Simulation summary

DFT-PBEsol run on rhombohedral Zn4Be3S5Se2 [R3m] finished: V/N = 17.9 Å³/atom
DFT-PBEsol run on Zr2Ti2Si3GeTe4 [Pm] finished: ΔHf = -0.77 eV atom⁻¹
DFT-r2SCAN run on TiNb2Mo3 [Cmmm], +1.5% biaxial strain in the (010) plane, other dimensions held finished: mean nearest-neighbor separation = 2.778 angstrom, shortest Mo–neighbor distance in the first coordination shell = 2.765 angstrom, distance from molybdenum to the furthest atom in its first coordination sphere = 2.811 angstrom
DFT-r2SCAN run on cubic titanium [Im-3m] finished: theoretical density = 4.618 g/cm3, mean nearest-neighbor separation = 2.817 angstrom, a = 3.253 angstrom, mean distance between the titanium site and the 8 closest atoms = 2.817 angstrom [measured: density 4.35 g/cm³ (β, bcc, high-temperature phase), a = 3.306 Å (β, bcc, high-temperature phase)]
PET-OMat-S (machine-learned potential) run on tetragonal FeLuC2 [P4/nmm] finished: lowest optical phonon frequency at Γ (imaginary shown as negative) = 98.99 cm⁻¹
DFT-PBEsol run on monoclinic Cu7Rh3 [Cm] finished: V/N = 12.1 Å³/atom
PET-OMat-S (machine-learned potential) run on tetragonal Ni2Nb [I4/mmm] finished: Voigt–Reuss–Hill shear modulus = 62.03 GPa, VRH-averaged elastic modulus E = 168.0 GPa, single-crystal elastic constant C11 = 232.5 GPa, single-crystal elastic constant C12 = 203.0 GPa, single-crystal elastic constant C13 = 125.6 GPa, single-crystal elastic constant C33 = 361.9 GPa
DFT (LDA) run on rhombohedral Pt3AgMgSi [R3m] (remark: doubtful: it includes the strain energy of another functional's geometry) finished: ΔHf = -0.59 eV atom⁻¹
DFT-HSE06 run on P4Se3 [R-3m] (remark: doubtful: it includes the strain energy of another functional's geometry) finished: ΔHf = 0.18 eV atom⁻¹
DFT-PBEsol run on tetragonal calcium sulphate [I4_1/a], constrained to the CaSeO4 lattice (remark: doubtful) finished: orientationally averaged effective hole mass (harmonic average) = 5.194 m_e
DFT-PBEsol run on Hg4S3Se [P-4m2] (remark: doubtful) finished: ΔHf = -0.18 eV atom⁻¹
DFT-r2SCAN run on rhombohedral Cu3K2RbP2 [R-3m], +0.75% uniaxial strain parallel to [11-20] finished: theoretical minimum direct energy gap = 1.508 eV